Crystal & System & Functional & DOS near EF (about ±0.2 eV) [states/eV per atom] \\
\hline
2H-LaBr2 & two-dimensional (2D) nanosheet, 2 ML & PBE+D3(BJ) & 1.476 \\